crystal & symmetry & theory & remark & result \\
\hline
Ca$_{3}$MgMnO$_{6}$ & R-3c & the RPA on the spins' coupling (on r²SCAN+U's orbitals) & - & lead of parallel spins by the RPA -6 meV per magnetic atom \\
pyroxene NaGe$_{2}$VO$_{6}$ & - & the RPA on the spins' coupling (on r²SCAN+U's orbitals) & too small to rank the orders & lead of parallel spins by the RPA -5 meV per magnetic atom \\
MgV$_{2}$O$_{2}$F$_{6}$ & P1 & the RPA on the spins' coupling (on r²SCAN+U's orbitals) & too small to rank the orders & lead of parallel spins by the RPA 0.0 meV per magnetic atom \\
tetragonal PbVO$_{3}$ & - & the RPA on the spins' coupling (on r²SCAN+U's orbitals) & - & lead of parallel spins by the RPA -17 meV per magnetic atom; coupling across one anion by the RPA -4.3 meV \\
VO2 & C2 & the RPA on the spins' coupling (on r²SCAN+U's orbitals) & too small to rank the orders & lead of parallel spins by the RPA 2 meV per magnetic atom \\
ScWO$_{4}$ & P2/c & the RPA on the spins' coupling (on r²SCAN+U's orbitals) & - & lead of parallel spins by the RPA -21 meV per magnetic atom \\
MnCrF$_{5}$ & C2/c & the RPA on the spins' coupling (on r²SCAN+U's orbitals) & too small to rank the orders & lead of parallel spins by the RPA -2 meV per magnetic atom \\
barium manganese fluoride (BaMnF$_{4}$) & Cmc2$_{1}$ & the RPA on the spins' coupling (on r²SCAN+U's orbitals) & - & lead of parallel spins by the RPA -13 meV per magnetic atom \\
double perovskite NaLa$_{2}$RuO$_{6}$ & - & the RPA on the spins' coupling (on r²SCAN+U's orbitals) & - & lead of parallel spins by the RPA -5 meV per magnetic atom \\
chromium(II) orthosilicate (Cr$_{2}$SiO$_{4}$) & Fddd & the RPA on the spins' coupling (on r²SCAN+U's orbitals) & - & lead of parallel spins by the RPA -176 meV per magnetic atom \\
Ag2Mn2Fe(PO4)3 & C2 & the RPA on the spins' coupling (on r²SCAN+U's orbitals) & - & lead of parallel spins by the RPA -9 meV per magnetic atom \\
Co$_{2}$Mn$_{3}$O$_{8}$ & Pmn2$_{1}$ & the RPA on the spins' coupling (on r²SCAN+U's orbitals) & - & lead of parallel spins by the RPA -67 meV per magnetic atom \\